With r2SCAN, we obtain for Ag2RuY5 in Pbam a σ_abs/V for a small spherical nanoparticle in water at λ = 400–700 nm of 19 μm²/μm³ and a σ_abs/V for a small spherical nanoparticle in water at λ = 700–1350 nm of 7.1 μm²/μm³.

Calculations on Ti2PdPtCu2Al2 in P-4m2 with r2SCAN yield a σ_abs/V for a small spherical nanoparticle in water at λ = 400–700 nm of 15 μm²/μm³ and a σ_abs/V for a small spherical nanoparticle in water at λ = 700–1350 nm of 4.5 μm²/μm³.

Calculations on La4Pd12Si in Im-3m with r2SCAN yield a σ_abs/V for a small spherical nanoparticle in water at λ = 400–700 nm of 11 μm²/μm³ and a σ_abs/V for a small spherical nanoparticle in water at λ = 700–1350 nm of 6.2 μm²/μm³.

Calculations on Ir2Rh2Ni in Immm with r2SCAN yield a σ_abs/V for a small spherical nanoparticle in water at λ = 400–700 nm of 7.0 μm²/μm³ and a σ_abs/V for a small spherical nanoparticle in water at λ = 700–1350 nm of 1.7 μm²/μm³.

With r2SCAN, we obtain for RuTi2 in Cmcm a σ_abs/V for a small spherical nanoparticle in water at λ = 400–700 nm of 8.9 μm²/μm³ and a σ_abs/V for a small spherical nanoparticle in water at λ = 700–1350 nm of 3.8 μm²/μm³.

With r2SCAN, we obtain for Y2TiRuSi2 in P-4m2 a σ_abs/V for a small spherical nanoparticle in water at λ = 400–700 nm of 16 μm²/μm³ and a σ_abs/V for a small spherical nanoparticle in water at λ = 700–1350 nm of 5.7 μm²/μm³.

With r2SCAN, we obtain for MgTiIn2 in P4/mmm a σ_abs/V for a small spherical nanoparticle in water at λ = 400–700 nm of 10 μm²/μm³ and a σ_abs/V for a small spherical nanoparticle in water at λ = 700–1350 nm of 3.8 μm²/μm³.

With r2SCAN, we obtain for Au5CuMg6 in Cmmm a σ_abs/V for a small spherical nanoparticle in water at λ = 400–700 nm of 8.2 μm²/μm³ and a σ_abs/V for a small spherical nanoparticle in water at λ = 700–1350 nm of 2.2 μm²/μm³.

With r2SCAN, we obtain for Zn2AgMgY4 in R-3m a σ_abs/V for a small spherical nanoparticle in water at λ = 400–700 nm of 19 μm²/μm³ and a σ_abs/V for a small spherical nanoparticle in water at λ = 700–1350 nm of 7.8 μm²/μm³.

Calculations on AlSrGe in P-6m2 with r2SCAN yield a σ_abs/V for a small spherical nanoparticle in water at λ = 400–700 nm of 14 μm²/μm³ and a σ_abs/V for a small spherical nanoparticle in water at λ = 700–1350 nm of 11 μm²/μm³.

With r2SCAN, we obtain for Sc4Si3 in I-43d a σ_abs/V for a small spherical nanoparticle in water at λ = 400–700 nm of 16 μm²/μm³ and a σ_abs/V for a small spherical nanoparticle in water at λ = 700–1350 nm of 4.9 μm²/μm³.

Calculations on Ta9Co2S6 in P-62m with r2SCAN yield a σ_abs/V for a small spherical nanoparticle in water at λ = 400–700 nm of 12 μm²/μm³ and a σ_abs/V for a small spherical nanoparticle in water at λ = 700–1350 nm of 4.0 μm²/μm³.

With r2SCAN, we obtain for Pd10LaSr in Pmmm a σ_abs/V for a small spherical nanoparticle in water at λ = 400–700 nm of 17 μm²/μm³ and a σ_abs/V for a small spherical nanoparticle in water at λ = 700–1350 nm of 4.8 μm²/μm³.

Calculations on ZrCoB4 in Pbam with r2SCAN yield a σ_abs/V for a small spherical nanoparticle in water at λ = 400–700 nm of 14 μm²/μm³ and a σ_abs/V for a small spherical nanoparticle in water at λ = 700–1350 nm of 5.9 μm²/μm³.

With r2SCAN+rVV10, we obtain for ThLa4P5 in I4/m a σ_abs/V for a small spherical nanoparticle in water at λ = 400–700 nm of 9.9 μm²/μm³ and a σ_abs/V for a small spherical nanoparticle in water at λ = 700–1350 nm of 3.2 μm²/μm³.

Calculations on Mg6Ga8Al in R-3 with r2SCAN yield a σ_abs/V for a small spherical nanoparticle in water at λ = 400–700 nm of 9.5 μm²/μm³ and a σ_abs/V for a small spherical nanoparticle in water at λ = 700–1350 nm of 1.4 μm²/μm³.

With r2SCAN, we obtain for AlDyGe in Cmcm a σ_abs/V for a small spherical nanoparticle in water at λ = 400–700 nm of 11 μm²/μm³ and a σ_abs/V for a small spherical nanoparticle in water at λ = 700–1350 nm of 4.4 μm²/μm³.

Calculations on ZnPt3La2Ge4 in P-4m2 with r2SCAN yield a σ_abs/V for a small spherical nanoparticle in water at λ = 400–700 nm of 17 μm²/μm³ and a σ_abs/V for a small spherical nanoparticle in water at λ = 700–1350 nm of 7.6 μm²/μm³.

With r2SCAN, we obtain for Pd7Ca3As4 in C2/m a σ_abs/V for a small spherical nanoparticle in water at λ = 400–700 nm of 20 μm²/μm³ and a σ_abs/V for a small spherical nanoparticle in water at λ = 700–1350 nm of 7.6 μm²/μm³.

Calculations on Ga6Zn2Sr in P4/mmm with r2SCAN yield a σ_abs/V for a small spherical nanoparticle in water at λ = 400–700 nm of 6.3 μm²/μm³ and a σ_abs/V for a small spherical nanoparticle in water at λ = 700–1350 nm of 1.8 μm²/μm³.

With r2SCAN, we obtain for Zn2Mg10Ba in Fmmm a σ_abs/V for a small spherical nanoparticle in water at λ = 400–700 nm of 10 μm²/μm³ and a σ_abs/V for a small spherical nanoparticle in water at λ = 700–1350 nm of 2.4 μm²/μm³.

With r2SCAN, we obtain for YPd3Au4 in I4/mmm a σ_abs/V for a small spherical nanoparticle in water at λ = 400–700 nm of 16 μm²/μm³ and a σ_abs/V for a small spherical nanoparticle in water at λ = 700–1350 nm of 6.4 μm²/μm³.

Calculations on Pd6BaSb4 in P-6m2 with r2SCAN yield a σ_abs/V for a small spherical nanoparticle in water at λ = 400–700 nm of 24 μm²/μm³ and a σ_abs/V for a small spherical nanoparticle in water at λ = 700–1350 nm of 6.0 μm²/μm³.

With r2SCAN, we obtain for CuPt2Zr in P4/mmm a σ_abs/V for a small spherical nanoparticle in water at λ = 400–700 nm of 10 μm²/μm³ and a σ_abs/V for a small spherical nanoparticle in water at λ = 700–1350 nm of 5.3 μm²/μm³.